Computed values

1. cubic Al (Fm-3m), complex of substitutional Ti_Al with off-centre F_Al, periodic simulation cell of 108 sites: DFT-r2SCAN Ti–F separation in the most stable configuration found 3.52 angstrom
2. gaseous TiFCl, name: chlorofluorotitanium: ωB97X-D3(BJ) d(Ti–F) 1.810 angstrom, d(Ti–Cl) 2.244 angstrom, bond angle ∠(Cl–Ti–F) 146 deg
3. gas-phase reaction between TiF4 and SiF2 yielding the insertion product Ti(SiF3)F3: ωB97X-D3(BJ) Ti···F distance for the cleaved bond in the product 3.47 angstrom, Mayer's bond order for the ruptured titanium-fluorine bond in the reaction product 0.03, r_Ti–Si (new bond, product geometry) 2.56 angstrom, Mayer bond order between the newly bonded Ti and Si atoms in the product 0.94, r_Si–F (new bond, product geometry) 1.59 angstrom, Mayer bond order between the newly bonded Si and F atoms in the product 1.16
4. gas-phase reaction between TiF4 and SiH2 yielding the insertion product Ti(SiH2F)F3: ωB97X-D3(BJ) Ti···F distance for the cleaved bond in the product 3.43 angstrom, Mayer's bond order for the ruptured titanium-fluorine bond in the reaction product 0.03, r_Ti–Si (new bond, product geometry) 2.55 angstrom, Mayer bond order between the newly bonded Ti and Si atoms in the product 0.94, r_Si–F (new bond, product geometry) 1.61 angstrom, Mayer bond order between the newly bonded Si and F atoms in the product 1.07
5. intermediate formed when TiF4 undergoes gas-phase ligand exchange with Al(CH3)3 to yield Ti(CH3)F3 and Al(CH3)2F, singlet state, old and new bonds both present: ωB97X-D3(BJ) Ti–F distance (bond broken in the reaction) 2.02 angstrom, Mayer bond order (MBO) of the Ti–F bond cleaved during the reaction 0.38, Al–C distance (bond broken in the reaction) 2.21 angstrom, Mayer bond order (MBO) of the Al–C bond cleaved during the reaction 0.42, Ti–C distance (bond formed in the reaction) 2.21 angstrom, Ti–C Mayer BO (bond made in the reaction) 0.78
6. product complex for the gas-phase ligand-exchange reaction GaF3 + TiCl4 → GaClF2 + TiCl3F, singlet state: ωB97X-D3(BJ) Ti–F distance (bond formed in the reaction) 1.73 angstrom, Ti–F Mayer BO (bond made in the reaction) 1.08
7. the product complex of the gas-phase ligand exchange TiF4 + Zn(C2H5)2 → Ti(C2H5)F3 + Zn(C2H5)F, singlet: ωB97X-D3(BJ) Ti–F distance (bond broken in the reaction) 2.02 angstrom, Mayer bond order (MBO) of the Ti–F bond cleaved during the reaction 0.40, Zn–C distance (bond broken in the reaction) 4.06 angstrom, Mayer bond order (MBO) of the Zn–C bond cleaved during the reaction 0.00, Ti–C distance (bond formed in the reaction) 2.04 angstrom, Ti–C Mayer BO (bond made in the reaction) 1.13
8. transition state for the gas-phase abstraction reaction TiF4 + H → TiF3 + HF, on the doublet potential energy surface: ωB97X-D3(BJ) distance between the Ti and F atoms of the bond being broken 1.93 angstrom, bond order (Mayer) of the Ti–F bond undergoing cleavage 0.57, forming H–F bond length 1.36 angstrom, Mayer bond order of the forming H-F bond 0.30
9. pre-reaction complex of the gas-phase protolysis TiF4 + N2H4 → Ti(NH2NH)F3 + HF, singlet state: ωB97X-D3(BJ) Ti–F distance (bond broken in the reaction) 1.78 angstrom, Mayer bond order (MBO) of the Ti–F bond cleaved during the reaction 0.88, H–N distance (bond broken in the reaction) 1.01 angstrom, Mayer bond order (MBO) of the H–N bond cleaved during the reaction 0.98, Ti–N distance (bond formed in the reaction) 2.31 angstrom, Ti–N Mayer BO (bond made in the reaction) 0.39
10. the reactant complex of the gas-phase ligand exchange TiF4 + AlH(CH3)2 → TiHF3 + Al(CH3)2F, singlet: ωB97X-D3(BJ) Ti–F distance (bond broken in the reaction) 2.03 angstrom, Mayer bond order (MBO) of the Ti–F bond cleaved during the reaction 0.37, Al–H distance (bond broken in the reaction) 1.58 angstrom, Mayer bond order (MBO) of the Al–H bond cleaved during the reaction 0.96, Ti–H distance (bond formed in the reaction) 4.00 angstrom, Ti–H Mayer BO (bond made in the reaction) 0.00